When a Ga atom (bonded to 4 O at 1.81 to 1.86 Å) in melt-quenched amorphous InGaZnO4 (quench rate 270 K/ps) (quenched sample no. 3, free of defects) is calculated with r²SCAN (remark: such values missed their lab check; a learned potential made the glass), the ⁷¹Ga QCC (C_Q) is -8.8 MHz and the asymmetry parameter of the nuclear quadrupole interaction is 0.50.

We ran RPBE ΔSCF on r2SCAN+rVV10 geometries on a C atom (bonded to 3 H and Si; one of 3 alike) of intact adsorbed SiMe3Cl on clean NiSi(010) (Pnma setting, b the shortest axis) (adsorbed at an areal density of 0.89/nm²) (remark: not checked against measurements; the thin slab distorts; the surface is metastable, as it has a lower form; at best metastable, as a reacted form is lower; the hole is probably overscreened in this small cell) and found that its C 1s CLS (reference: C bonded to 3 H and Si in gaseous SiMe3Cl, adsorbate-free surface WF added) is -0.97 eV.

We ran harmonic transition-state theory on RPBE//rev-vdW-DF2 on the reaction CH2C(CH2)O* → CH2C(CH)O* + H* on Ir(111) and found that its log10 of the forward rate constant in s⁻¹ at 200 °C is 5.6, its log10 of the forward rate constant in s⁻¹ at 300 °C is 7.0, its log10 of the forward rate constant in s⁻¹ at 400 °C is 8.1 and its log₁₀(k_−1/s⁻¹), reverse step, per site with θ = 1 for each reacting adsorbate, T = 300 °C is 8.0.

When tetrakis(dimethylamido)hafnium adsorbed on a full inhibitor layer of pivalic acid (bound by tBuCOOH → C5H9O2* + ½ H2; 3.8 per nm²), less one molecule per cell, on clean Ru(0001) (1.57 nm² supercell) is calculated with rev-vdW-DF2//r2SCAN+rVV10 (remark: not checked against measurements), the adsorption energy for molecular (undissociated) adsorption, negative if favourable is -0.84 eV.

When gaseous MgBr(OH)⁻ (doublet, anion of: bromo(hydroxo)magnesium) is calculated with ωB97X-D3(BJ), the E_ZPE is 0.354 eV.

When an O atom (bonded to 3 Ga; 3.63 Å from the defect) at interstitial H (charge -1; as H on metal; nearest metals Zn at 1.7 Å, Zn at 1.8 Å, Ga at 2.5 Å, Zn at 3.1 Å and Ga at 3.3 Å) in amorphous Ga-Zn oxide (Ga:Zn = 1:1) is calculated with r²SCAN (remark: such values missed their lab check; a learned potential made the glass; usually not the lowest form at this charge), the ¹⁷O NMR quadrupolar coupling parameter C_Q is 5.35 MHz and the asymmetry parameter of the nuclear quadrupole interaction is 0.40.

When the reaction Cl* + H* → HCl(g) (recombinative desorption) at facing atoms of two dimer rows (Si-Cl and Ge-H) on otherwise bare Si(001)-(2×1) (2.36 nm² surface cell) is calculated with r2SCAN+rVV10 (remark: not checked against measurements; a state with two lone dangling bonds may have a lower, spin-polarized form), the overall reaction energy, products separated is 2.29 eV, the reaction energy, final state = products on the surface before desorption is 1.91 eV and the desorption energy E_des (gaseous product) is 0.39 eV.

When the gas-phase reaction RuF5 + H2 → RuHF4 + HF is calculated with CCSD(T)//PBE0-D3(BJ) (remark: not checked against measurements), the reaction enthalpy at 298 K is -111.4 kJ mol⁻¹.